Compound	Space group	Method	Remark	Net moment [μB/atom]
Y5TaMo2O16	P2/c	DFT (r2SCAN)	-	0.00
weberite-type La3TaO7	Cmcm	DFT (r2SCAN)	-	0.00
CaO2 (calcium peroxide)	Cmce	rev-vdW-DF2	-	0.00
Mg2ZnV2O8	I-4	hybrid DFT (HSE06)	-	0.00
ThVO4Br	Cmcm	r2SCAN+rVV10	-	0.00
Re2IrB6	Pmmn	DFT (r2SCAN)	-	0.00
TlAgBi2SnSe2S3	P3m1	r2SCAN+rVV10	-	0.00
PrLuTeO6	I4	r2SCAN0	4f moments left out	0.00
Ta10Ga5GeC2	Pmma	DFT (r2SCAN)	-	0.00
YTaNb2O6	C2221	DFT (r2SCAN)	-	0.00
CsAgIn2Te4	P3121	r2SCAN+rVV10	-	0.00
FeCoP2	P2_1/c	DFT (r2SCAN)	-	0.00